formula	space group	case	theory	remark	result
diamond cubic Si	-	platinum–oxygen defect pair (Pt_Si–O_i), charge 0, Cs symmetry, local vibrational mode: the highest of 2, an asymmetric Si-O-Si stretch	r2SCAN	-	vibrational frequency in the harmonic approximation 1111 1/cm; harmonic wavenumber for a supercell of 64 lattice sites with single-k-point sampling 1099 1/cm; ω_harm (¹⁶O→¹⁸O at defect O) 1060 1/cm
β-Si3N4(0001) covered with NH2 (6.0 nm⁻²) and NH (6.0 nm⁻²)	-	cell's unreacted N-H bonds (18, held in place) around the step N-H* + Hf(OMe)4 → N-Hf(OMe)3* + MeOH, 1.5 nm² surface cell	PBEsol Born charges	not checked against measurements; the product may have lower forms; rough, from few k-points	total stretching-mode intensity I_IR after the reaction step (surface-normal field) 120 km/mol
clean Co(0001)	-	F atom (in F4S; bonded to S; F-S 1.55 Å; one of 2 alike) of reacted SF6 (split into F4S (on Co) and 2 × F (on Co)), adsorbate coverage of 1.19 per nm²	r2SCAN ΔSCF on r2SCAN+rVV10 geometries	its lab check passed, but had no case like this; other products may be lower; a charge-transfer final state, so the main line may lie higher	F 1s binding energy (referenced to the Fermi level, calibrated to one measured line) 687.24 eV
HfO2 (polar orthorhombic Pca2₁) doped with Mg on 3.12% of the cation sublattice and charge-balanced by vacancies on 1.56% of O sites	-	ε = -1% (biaxial), (111) film, Hf31MgO63 SQS supercell, uniform P reversal, oxygen moving across the cation planes via a Pbcm structure	PBEsol	the same calculation in r2SCAN+rVV10 missed its lab check; real films switch at far lower fields	intrinsic coercive field for forward switching, from the steepest slope of the energy path 17.6 MV/cm; intrinsic switching field from the maximum slope of the energy path, backward 17.6 MV/cm
wurtzite GaN	P63mc	Ge on N's site, net spin 1 μB at charge 0 and 0 μB at charge -1	DD-r2SCAN	such barriers missed their lab check, and real ones can be far lower	ΔE_b for electron capture, q = 0 (classical, from potential energy curves along the configuration coordinate) 0.45 eV; ΔE_b for e⁻ capture (Marcus), initial charge state 0 0.52 eV; nonradiative hole capture barrier in the Marcus approximation, charge state -1 before capture 1.05 eV
gaseous S(OH)2	-	name: dihydroxosulfur	PBE0-D3(BJ)//ωB97X-D3(BJ)	not checked against measurements; the ion is at best metastable	AEA 0.08 eV; vertical detachment energy (VDE) of the anion 2.44 eV
amorphous 1:1:4 indium-gallium-zinc oxide	-	Ga atom (with a share of the trapped electrons; neighbours O at 1.89, 1.91 and 1.94 Å; nearest metal Zn at 2.93 Å; 2.48 Å from the defect) at interstitial H (charge -1; as a hydroxyl; nearest metals Ga at 2.5 Å, In at 2.5 Å, In at 2.6 Å, In at 2.7 Å and Zn at 2.8 Å)	LAK ΔSCF on r2SCAN geometries	not checked against measurements; a learned potential made the glass; it may ionize in a larger cell; metals trap two of the electrons, and in HSE06 such forms are almost never as stable as charge +1; includes a lasting rearrangement of the glass; without the cell's charged background, about 0.2 eV higher per unit of positive charge	ΔBE(Ga 2p) relative to the Ga mean in the defect-free film -1.29 eV
InGaZnO4 (amorphous, low density, 5.53 g/cm³)	-	O atom (of a hydroxyl; neighbours Ga at 1.94 Å (which has 4 O), Zn at 2.00 Å (4 O), In at 2.34 Å (5 O); H at 1.005 Å; 1.0 Å from the defect) at an O vacancy holding two H (charge +2; as one H on metal and a hydroxyl; the missing O was bonded to 2 In and 1 Zn; nearest metals In at 2.1 Å, In at 2.1 Å, Zn at 2.6 Å, Zn at 3.6 Å and Zn at 3.6 Å)	HSE06 on r2SCAN geometries	such values missed their lab check; a learned potential made the glass	nuclear quadrupole coupling constant C_Q of ¹⁷O -4.03 MHz; quadrupole asymmetry parameter η 0.26
dissociative (e,2e) ionization of gas-phase In(NH2) to NH2⁺ and neutral In	-	-	PBE0-D3(BJ)//ωB97X-D3(BJ)	not checked against measurements	0 K thermochemical threshold energy 14.04 eV
tetragonal (P42/nmc) Hf0.5Zr0.5O2 with Ba on 9.38% of the cation sites and compensating vacancies on 4.69% of the O sites	-	stress-free, one quasi-random Zr15Hf14Ba3O61 cell	r2SCAN+rVV10	not checked against measurements; the tetragonal cell is distorted, and is tetragonal only on average	smallest of the three pseudocubic lattice parameters 5.160 Å; intermediate edge length of the pseudocubic cell 5.161 Å; long-axis lattice parameter of the pseudocubic cell 5.166 Å
the gas-phase reaction Si(nBu)(NMe2)3 → SiH(NMe2)3 + C4H8	-	C4H8: 1-butene	r2SCAN-D4//PBE0-D3(BJ)	not checked against measurements	single-step enthalpy barrier at 298 K 320.1 kJ/mol
Ru(0001) with 1.0 Cl/nm² on the terrace	-	etch step *RuCl + *Cl → RuCl2(g) (the Ru is an adatom, and takes Cl from the terrace), 1.01 nm² supercell	r2SCAN+rVV10	not checked against measurements; a higher saddle may lie on the way; the open-shell product is less sure	effective activation energy E_a,eff (largest uphill climb from any state to a later one, desorption included) 5.22 eV
the gas-phase dissociative ionization e⁻ + RhCl2Br → RhClBr⁺ + Cl + 2 e⁻	-	-	r2SCAN-D4//ωB97X-D3(BJ)	not checked against measurements; a ground state's spin is unsure	0 K thermochemical threshold energy 11.99 eV
gas-phase reaction SeCl(NiPr2) → SeCl + NiPr2	-	-	ωB97M-V//PBE0-D3(BJ)	not checked against measurements	reaction enthalpy for bond cleavage at 298 K 223.9 kJ/mol; G(products) − G(reactants) at 298 K and 1 bar 171 kJ/mol; G(products) − G(reactants) at 500 K and 1 bar 135 kJ/mol; G(products) − G(reactants) at 700 K and 1 bar 99 kJ/mol
Co + Pd system (two neutral atoms in free space)	-	state: lowest found, energy reference: free atoms	scalar-relativistic ωB97M-V	not checked against measurements	pair potential V(r) at r = 0.7 Å 561.1 eV; pair potential V(r) at r = 0.8 Å 323.4 eV; pair potential V(r) at r = 0.9 Å 194.9 eV; pair potential V(r) at r = 1 Å 120.5 eV; pair potential V(r) at r = 1.1 Å 75.37 eV; pair potential V(r) at r = 1.2 Å 47.11 eV
gaseous Mo(iPrCp)2H⁺	-	singlet, rearranged, cation of: hydridobis(isopropylcyclopentadienyl)molybdenum	ωB97X-D3(BJ)	a ground state's spin is unsure	charge on the Mo atom from Hirshfeld population analysis (HPA) 0.48 e
the gas-phase reaction AlH2(iPr) → AlH3 + propene	-	-	transition-state theory on PBE0-D3(BJ)	not checked against measurements; the saddle lies below the separated products	log10 of the high-pressure-limit unimolecular rate constant k∞ in s⁻¹ at 200 °C 0.7; log10 of the high-pressure-limit unimolecular rate constant k∞ in s⁻¹ at 300 °C 2.8; log10 of the high-pressure-limit unimolecular rate constant k∞ in s⁻¹ at 400 °C 4.3
fluorinated anatase TiO2(101), with 10.3 F per nm²	-	reaction Ti* + 4 F* + Hhfac(g) → Ti vacancy + TiF3(hfac)(g) + HF(g) at a top Ti atom (originally bonded to 4 O and 2 F), 1.16 nm² supercell	HSE06-D3(BJ)//r2SCAN+rVV10	r2SCAN+rVV10 missed its lab check on which materials etch	overall ΔE per removed atom 3.80 eV
zinc-blende GaP	F-43m	B on P's site, charge -2, no free-carrier scattering, 1e20 defects/cm³	PBEsol (partly with r2SCAN force constants) + T-matrix and Boltzmann transport	the same calculation in r2SCAN missed its lab check on dopants that give free carriers; the defect's scattering is probably a little low	κ_lat at 300 K with the defect modeled as a pure force-constant perturbation 71.5 W/(m·K)
fluorine interstitial (F_i) in a-In-Ga-Zn-O with In:Ga:Zn = 2:1:2	-	fluoride site in the -1 state, F–cation distances 2.06 Å (Zn), 2.09 Å (Zn), 2.37 Å (In), E_F at the CB edge, w.r.t. ½F2	r2SCAN	a learned potential made the glass; not checked against measurements; one site in one model	formation energy of the defect in the -1 charge state -2.96 eV
CuAl2-type Cr2B	-	structure optimized with r2SCAN	HSE06	the lattice has imaginary phonons at 295 K in one or more functionals	Sharvin conductance per unit area through the (001) plane 0.965 ×10¹⁵ S/m²; Sharvin conductance per unit area through the (100) plane 0.481 ×10¹⁵ S/m²; Sharvin conductance per unit area through the (110) plane 0.481 ×10¹⁵ S/m²; Sharvin conductance per unit area through the (101) plane 0.785 ×10¹⁵ S/m²; Sharvin conductance per unit area through the (111) plane 0.695 ×10¹⁵ S/m²
zincblende GaAs	F-43m	carbon–hydrogen defect pair (C_As–H_i), charge 0, C3v symmetry, local vibrational mode: the 3rd highest of 4, 2-fold degenerate	HSE06 at r2SCAN's lattice	-	harmonic wavenumber for a supercell of 64 lattice sites with single-k-point sampling 569 1/cm
W(CO)5 on W(110)	-	-	rev-vdW-DF2	-	net atoms-in-molecules (AIM) charge of the adsorbate -3.21 e; ΔΦ_ads at an area of 1.78 nm² per adsorbate 0.25 eV; wavenumber of the stiffest harmonic adsorbate mode 2019 1/cm
gas-phase reaction Rh(allyl)(cod) + NH3 → Rh(NH2)(cod) + propene	-	cod: 1,5-cyclooctadiene	transition-state theory on PBE0-D3(BJ)	not checked against measurements; the saddle lies below the separated products; the barrier from the reactants' complex may be much higher	base-10 logarithm of the per-molecule reaction rate in s⁻¹ at 200 °C and p(co-reactant) = 100 Pa -5.2; base-10 logarithm of the per-molecule reaction rate in s⁻¹ at 300 °C and p(co-reactant) = 100 Pa -4.0; base-10 logarithm of the per-molecule reaction rate in s⁻¹ at 400 °C and p(co-reactant) = 100 Pa -3.0